Simulation summary

| Formula | Symmetry | Functional | Electron effective mass [m_e] |
|---|---|---|---|
| orthorhombic PdK2Te2 | Immm, No. 71 | r²SCAN+rVV10 | 0.43 |
| Zn2Ge2As3P | C2 | DFT (r2SCAN) | 0.09 |
| orthorhombic LaNaSiO4 | Pnma, No. 62 | DFT (r2SCAN) | 0.80 |
| Rb2EuP4O12 | I-4 | DFT (r2SCAN) | 0.52 |
| orthorhombic Li3AsSe4 | Pmn21, No. 31 | DFT (r2SCAN) | 0.95 |
| orthorhombic rubidium vanadyl phosphate | P212121, No. 19 | r²SCAN+U | 17.00 |
| rhombohedral CaGeBr | R-3m, No. 166 | r²SCAN+rVV10 | 0.28 |
| tetragonal MgNa2H4 | I41/acd, No. 142 | DFT (r2SCAN) | 0.62 |
| EuFeOSe | Cmc21 | DFT (r2SCAN) | 1.50 |
| tetragonal SnGa2MgAs4 | I-42m, No. 121 | r²SCAN+rVV10 | 0.07 |
| monoclinic TiAl2SrO6 | C2/c, No. 15 | DFT (r2SCAN) | 21.00 |
| trigonal Be2YLiH8 | P-3m1, No. 164 | DFT (r2SCAN) | 0.71 |
| orthorhombic V2AuO6 | Ibam, No. 72 | r²SCAN+U | 5.80 |
| orthorhombic ZrAgBaF7 | Pnma, No. 62 | DFT (r2SCAN) | 0.73 |
| tetragonal ScLaBaO4 | I4mm, No. 107 | DFT (r2SCAN) | 0.68 |
| orthorhombic C2H2Cl2Cu2N3 | Pnna, No. 52 | r²SCAN+rVV10 | 6.10 |